## zinc-blende GaAs (F-43m), B on Ga's site next to O on As's site, charge 0, spin 1/2, about C3v symmetry, nucleus: As with 1 B at 2.06 Å and 3 Ga at 2.47 to 2.49 Å, 2.06 Å from the atom with the most spin, mean of 3 alike
DD-PBE0 on HSE06 geometries results
remark: this charge is never the stable one
⁷⁵As nuclear quadrupole coupling constant: 8.08 MHz
N↑ − N↓ in the atom's Voronoi cell: 0.005 electrons